elementary step CHNH2* → NH2* + CH* on CoSi(100) with mixed Co/Si termination | RPBE//rev-vdW-DF2 | intrinsic activation energy of the surface step, from the adsorbed reactant 1.43 eV
CH3C(C)CH3_ads → CH3C(C)CH2_ads + H_ads on aluminum-terminated Al3Ti(110) | r2SCAN+rVV10//rev-vdW-DF2 (remark: the same calculation in rev-vdW-DF2 missed its lab check) | intrinsic activation energy of the surface step, from the adsorbed reactant 1.30 eV
bond scission of adsorbed CH3CH2C(O)CHCCHC that gives CH3CHC(O)CHCCHC* and H* on ruthenium (0001) | rev-vdW-DF2 (remark: this method missed its lab check) | intrinsic activation energy of the surface step, from the adsorbed reactant 0.37 eV
SiBr2Cl2(a) → SiBrCl2(a) + Br(a) step on the C49-TiSi2(021) slab terminated by Si (bulk cell with a < c < b) | RPBE//rev-vdW-DF2 (remark: the saddle is mainly another motion than the bond's breaking; the reactant is unbound in this method, so this means little) | intrinsic activation energy of the surface step, from the adsorbed reactant 0.94 eV
the reaction OH* → H* + O* on Al/Co-terminated CoAl(110) | RPBE//rev-vdW-DF2 | intrinsic activation energy of the surface step, from the adsorbed reactant 0.81 eV
MoO(NH2)Cl* dissociation to MoOCl* + NH2* on β-Mo2N(001) (Mo/N termination) | r2SCAN+rVV10//rev-vdW-DF2 (remark: the same calculation in rev-vdW-DF2 missed its lab check) | intrinsic activation energy of the surface step, from the adsorbed reactant 0.72 eV
CH3CCH(a) → CH3CC(a) + H(a) on NiAl(110)-Al/Ni | RPBE//rev-vdW-DF2 | intrinsic activation energy of the surface step, from the adsorbed reactant 1.35 eV | apparent activation energy relative to the gas-phase reactant 0.22 eV
CH3CH(ads) → CH2CH(ads) + H(ads) on hexagonal MoSi2(10-11) (Si termination) | RPBE//rev-vdW-DF2 | intrinsic activation energy of the surface step, from the adsorbed reactant 1.21 eV